First-principles data

MgHfO3 [R3c, #161], neutral v_{Hf}, 40-atom cell, from the pure elements
functional: PW91
remark: doubtful: it includes the strain energy of another functional's geometry
defect formation enthalpy ΔHf: 16.46 eV

WGeSi [Pm, #6], neutral v_{Si} (next to 4 Ge, 1 Si and 5 W), 24-atom cell, from the pure elements
functional: DFT-PBE
defect formation enthalpy ΔHf: 1.82 eV

Ti4CN3 [Pmmm, #47], neutral v_{Ti} (site 1 of 3), 32-atom cell, from the pure elements
functional: DFT (LDA)
defect formation enthalpy ΔHf: 5.49 eV

ZrS2, neutral S vacancy in a sheet, under -0.75% of biaxial strain in its plane, 36-atom cell, S-rich
functional: DFT-PBEsol
defect formation enthalpy ΔHf: 2.83 eV

Ru5Pt3 [Pmm2, #25], neutral v_{Ru} (site 4 of 5), 32-atom cell, Pt-rich
functional: DFT-r2SCAN
remark: doubtful: it includes the strain energy of another functional's geometry
defect formation enthalpy ΔHf: 1.82 eV

BaHfCCl [R3m, #160], neutral v_{C}, 28-atom cell, from the pure elements
functional: DFT-PBE
defect formation enthalpy ΔHf: 2.67 eV

NaPt3B [P6/mmm, #191], neutral v_{Na} (14-fold site), 30-atom cell, from the pure elements
functional: DFT-PBEsol
defect formation enthalpy ΔHf: 1.62 eV

W3MoS8 [P-6m2, #187], neutral v_{W} (site 1 of 2), 48-atom cell, from the pure elements
functional: DFT (LDA)
remark: doubtful: it includes the strain energy of another functional's geometry
defect formation enthalpy ΔHf: 6.65 eV

CoNiCu2Al6 [P3m1, #156], neutral v_{Al} (next to 3 Cu and 3 Ni), 30-atom cell, from the pure elements
functional: DFT-r2SCAN
defect formation enthalpy ΔHf: 2.38 eV

c-Si, neutral v_{Si}, 32-atom cell, from the pure elements
functional: DFT-PBEsol
defect formation enthalpy ΔHf: 3.71 eV
experiment: Si (Fd-3m): vacancy formation energy 3.6 eV (error 0.5 eV)

Ti4GaC2Bi [P-6m2], neutral Bi vacancy, 32-atom cell, from the pure elements
functional: DFT (LDA)
remark: doubtful: it includes the strain energy of another functional's geometry
defect formation enthalpy ΔHf: 0.05 eV

ReTcO6 [P4/mmm], neutral O vacancy (next to 2 Re), 32-atom cell, from the pure elements
functional: DFT-PBE
defect formation enthalpy ΔHf: 3.30 eV

full-Heusler LiPd2Ge, neutral v_{Pd}, 32-atom cell, from the pure elements
functional: DFT-r2SCAN
remark: doubtful
defect formation enthalpy ΔHf: 0.64 eV

PaIr3 [P4/mmm], neutral Ir vacancy (site 1 of 2), under +2.4% of biaxial strain in the (001) plane, 32-atom cell, Ir-rich
functional: DFT-PBEsol
defect formation enthalpy ΔHf: 2.24 eV

CaCN2 [R-3m], neutral Ca interstitial, 32-atom cell, from the pure elements
functional: DFT-PBEsol
defect formation enthalpy ΔHf: 1.84 eV

FeB-type HfSi [Pnma], neutral Hf vacancy, 32-atom cell, Hf-rich
functional: DFT-r2SCAN
defect formation enthalpy ΔHf: 3.66 eV

Ti2CN [Pmmn], neutral C vacancy, 32-atom cell, from the pure elements
functional: r2SCAN+rVV10
remark: doubtful: it includes the strain energy of another functional's geometry
defect formation enthalpy ΔHf: 1.37 eV

Mg2ZnO3 [P-3m1], neutral H interstitial, under +3% of biaxial strain in the (0001) plane ({111} on the underlying cubic axes), 24-atom cell, from the pure elements
functional: LAK
remark: doubtful: it includes the strain energy of another functional's geometry
defect formation enthalpy ΔHf: 3.46 eV

InAl3N4 [P3m1, #156], neutral v_{N} (site 3 of 4), 32-atom cell, from the pure elements
functional: PET-OMat-S (machine-learned potential)
defect formation enthalpy ΔHf: 4.48 eV

GaAlNP [R3m, #160], neutral v_{P}, 28-atom cell, from the pure elements
functional: DFT-PBE
defect formation enthalpy ΔHf: 1.66 eV

CdZnO2 [P3m1, #156], neutral Cd_{Zn} (site 2 of 2), 32-atom cell, from the pure elements
functional: r2SCAN+D3(BJ)
remark: doubtful: it includes the strain energy of another functional's geometry
defect formation enthalpy ΔHf: 0.87 eV

Pb2HfTiO6 [Pmm2, #25], neutral v_{O} (next to 1 Hf and 1 Ti), 40-atom cell, from the pure elements
functional: DFT-r2SCAN
defect formation enthalpy ΔHf: 5.43 eV

beta-Ge3N4, neutral v_{N} (site 2 of 2), 28-atom cell, Ge-rich
functional: SevenNet-l3i5 (machine-learned potential)
defect formation enthalpy ΔHf: 1.93 eV

In5GaAs6 [Amm2, #38], neutral v_{In} (next to 6 As), 24-atom cell, from the pure elements
functional: DFT-PBEsol
defect formation enthalpy ΔHf: 0.84 eV

rock-salt PbSe [Fm-3m, #225], neutral v_{Pb}, 32-atom cell, Se-rich
functional: MACE-MPA-0 (machine-learned potential)
defect formation enthalpy ΔHf: 0.73 eV

HfTi4N5 [C2/m], neutral N vacancy (next to 1 Hf and 5 Ti), 30-atom cell, from the pure elements
functional: PET-OMat-S (machine-learned potential)
defect formation enthalpy ΔHf: 2.97 eV

BiSb5Te9 [P1, #1], neutral v_{Te} (site 4 of 9), 30-atom cell, from the pure elements
functional: PBE+D3(BJ)
defect formation enthalpy ΔHf: 1.53 eV

In4AsN3 [P-43m, #215], neutral v_{In}, 32-atom cell, from the pure elements
functional: revPBE
remark: doubtful: it includes the strain energy of another functional's geometry
defect formation enthalpy ΔHf: 0.43 eV

HgIn [R-3m, #166], neutral N_{i}, 32-atom cell, Hg-rich
functional: LAK
remark: doubtful: it includes the strain energy of another functional's geometry
defect formation enthalpy ΔHf: 1.11 eV

C11b Hf2Cu, neutral Hf_{Cu}, under -1% of biaxial strain in the (001) plane, 27-atom cell, Cu-rich
functional: DFT-r2SCAN
remark: doubtful: it includes the strain energy of another functional's geometry
defect formation enthalpy ΔHf: 3.24 eV

TiPtSi2 [Pm, #6], neutral v_{Pt} (next to 2 Pt, 6 Si and 2 Ti), 32-atom cell, from the pure elements
functional: PET-OMat-S (machine-learned potential)
defect formation enthalpy ΔHf: 2.83 eV

PdTeSe [P3m1, #156], neutral H_{i}, 27-atom cell, from the pure elements
functional: SevenNet-0 (machine-learned potential)
defect formation enthalpy ΔHf: 0.44 eV